Simulation summary

DFT (r2SCAN) gives substitutional ruthenium on the platinum site in pyrite platinum pernitride (1 out of 8) a cell parameter a of 4.834 Å, a mean distance between the dopant and its 6 nearest neighbours of 2.071 Å and a relative change in mean atomic volume of 0.387 %. DFT-PBEsol gives substitutional nickel on the iron site in Co₂FeSi (#123) (1 out of 8) a cell parameter a of 3.863 Å, a c lattice constant of 2.858 Å, a mean distance between the dopant and its 8 nearest neighbours of 2.442 Å and a relative change in mean atomic volume of -0.390 %. DFT (r2SCAN) predicts that RuIrO₄ (#109) has a cell parameter a of 6.338 Å and a c lattice constant of 6.273 Å. DFT (r2SCAN) predicts that substitutional boron on the phosphorus site in orthorhombic tungsten phosphide (1 out of 16) has a cell parameter a of 5.687 Å, a b lattice parameter of 3.257 Å, a c lattice constant of 6.207 Å, a mean distance between the dopant and its 8 nearest neighbours of 2.512 Å and a relative change in mean atomic volume of -1.143 %. hybrid DFT (HSE06) gives substitutional boron on the carbon site in magnesium cyanamide (#122) (1 out of 8) a cell parameter a of 9.001 Å, a c lattice constant of 5.562 Å, a mean distance between the dopant and its 2 nearest neighbours of 1.322 Å and a relative change in mean atomic volume of 0.198 %. DFT (r2SCAN) gives Ga substituting for Al in Ag3Al (C2/m) (1 in 8) a cell parameter a of 5.747 Å, a b lattice parameter of 5.749 Å, a c lattice constant of 8.566 Å, a mean distance between the dopant and its 12 nearest neighbours of 2.879 Å and a relative change in mean atomic volume of 0.207 %. DFT (r2SCAN) predicts that substitutional antimony on the tin site (site 4 of 4) in Pd₃Au₄AgSn₈ (#164) (1 out of 24) has a cell parameter a of 4.218 Å, a c lattice constant of 22.59 Å, a mean distance between the dopant and its 6 nearest neighbours of 2.822 Å and a relative change in mean atomic volume of 0.191 %. DFT (r2SCAN) gives Zn substituting for Nb (site 3 of 3) in BaNb7O9 (P4/mmm) (1 in 14) a cell parameter a of 4.191 Å, a c lattice constant of 12.46 Å, a mean distance between the dopant and its 4 nearest neighbours of 2.217 Å and a relative change in mean atomic volume of -0.372 %. DFT (r2SCAN) gives substitutional niobium on the molybdenum site (8-fold site) in V₄Mo₃Co (#123) (1 out of 12) a cell parameter a of 3.040 Å, a c lattice constant of 11.99 Å, a mean distance between the dopant and its 8 nearest neighbours of 2.681 Å and a relative change in mean atomic volume of 0.560 %. hybrid DFT (HSE06) predicts that substitutional sulfur on the oxygen site (site 3 of 3) in Ta₃O₇F (#65) (S doping level: 14.3%) has a cell parameter a of 6.665 Å, a b lattice parameter of 11.54 Å, a c lattice constant of 3.787 Å, a mean distance between the dopant and its 3 nearest neighbours of 2.465 Å and a relative change in mean atomic volume of 9.708 %. DFT-PBEsol gives UGeO4 (I41/a) a cell parameter a of 5.087 Å and a c lattice constant of 10.98 Å. When it is measured, a = 5.084, c = 11.226 Å (scheelite). DFT (r2SCAN) predicts that substitutional yttrium on the tantalum site in Ta₂GaC MAX phase (1 out of 16) has a cell parameter a of 3.131 Å, a c lattice constant of 13.62 Å, a mean distance between the dopant and its 3 nearest neighbours of 2.377 Å and a relative change in mean atomic volume of 2.031 %.